DFT results

With DFT-LDA, we obtain for the neutral Ga vacancy (site 2 of 4) in ScGa<sub>2</sub>N<sub>3</sub> in P3m1, #156 (calculated in a cell of 48 atoms) (remark: doubtful: the moment doesn't fit the electron count, so bands are partly filled on this k-mesh) a total magnetic moment per cell of 1.875 Bohr magnetons and a largest atomic spin magnetic moment of 0.423 Bohr magnetons.

With PBE+D3(BJ), we obtain for a C dopant on a N site (site 2 of 8) in Sn<sub>3</sub>GeSi<sub>2</sub>N<sub>8</sub> in Pm, #6 (dopant: C, 12.5%) (remark: doubtful) a total magnetic moment per cell of 0.111 Bohr magnetons and a largest atomic spin magnetic moment of 0.048 Bohr magnetons.

With DFT (PBEsol), we obtain for a neutral Cd vacancy in wurtzite CdO in P63mc (36-atom cell) (remark: doubtful: the moment doesn't fit the electron count, so bands are partly filled on this k-mesh) a total magnetic moment per cell of 1.852 Bohr magnetons and a largest atomic spin magnetic moment of 0.224 Bohr magnetons.

Calculations on a S dopant on a N site (next to 2 Mg and 3 Ti) in MgTiN<sub>2</sub> in Pnma, #62 (site fraction 1/16) with DFT (PBEsol) (remark: doubtful) yield a total magnetic moment per cell of 0.000 Bohr magnetons and a largest atomic spin magnetic moment of 0.000 Bohr magnetons.

Calculations on the neutral sulfur vacancy in RbLaS2 in R-3m, No. 166 (28 atoms per supercell) with DFT (PBEsol) (remark: doubtful: the moment doesn't fit the electron count, so bands are partly filled on this k-mesh) yield a total magnetic moment per cell of 1.53 Bohr magnetons and a largest atomic spin magnetic moment of 0.057 Bohr magnetons.

With DFT (PBEsol), we obtain for a C dopant on a N site (site 1 of 5) in Sc<sub>3</sub>InN<sub>4</sub> in C2/m, #12 (dopant: C, 6.25%) (remark: doubtful) a total magnetic moment per cell of 0.366 Bohr magnetons and a largest atomic spin magnetic moment of 0.083 Bohr magnetons.

Calculations on the neutral Sn vacancy (site 1 of 4) in Sn<sub>2</sub>SiGe<sub>3</sub> in P3m1, #156 (calculated in a cell of 36 atoms) with DFT (PBE) (remark: doubtful) yield a total magnetic moment per cell of 0.206 Bohr magnetons and a largest atomic spin magnetic moment of 0.018 Bohr magnetons.

With DFT-LDA, we obtain for S substituting for Cl in CsCl in Cmmm (under -3% of biaxial strain in the (110) plane, 25% S) a total magnetic moment per cell of 1 Bohr magnetons and a largest atomic spin magnetic moment of 0.512 Bohr magnetons.

Calculations on the neutral Mg vacancy in MgZnO<sub>2</sub> in P3m1, #156 (-4.5% biaxial strain in the (0001) plane, 36-atom supercell) with DFT (PBEsol) (remark: doubtful: the moment doesn't fit the electron count, so bands are partly filled on this k-mesh) yield a total magnetic moment per cell of 1.554 Bohr magnetons and a largest atomic spin magnetic moment of 0.213 Bohr magnetons.

Calculations on C substituting for N in alpha-LiH2N in I-4 (25% C) with DFT (PBEsol) yield a total magnetic moment per cell of 1 Bohr magnetons.

Calculations on a Pb dopant on a Cr site in LiCrS<sub>2</sub> in C2/m, #12 (site fraction 1/8) with DFT (PBEsol) (remark: doubtful: the moment doesn't fit the electron count, so bands are partly filled on this k-mesh) yield a total magnetic moment per cell of 2.886 Bohr magnetons and a largest atomic spin magnetic moment of 2.712 Bohr magnetons.

Calculations on As substituting for S in a sheet of GaS (under +1.2% of biaxial strain in its plane, 25% As) with AM05 (remark: doubtful: the moment doesn't fit the electron count, so bands are partly filled on this k-mesh) yield a total magnetic moment per cell of 0.603 Bohr magnetons and a largest atomic spin magnetic moment of 0.214 Bohr magnetons.